First-principles data

Within DFT (r2SCAN), As [No. 221] is found to have a formation energy per atom of 0.16 eV atom⁻¹. Experiment gives As (yellow) a formation enthalpy of 14.6 kJ/mol (298 K).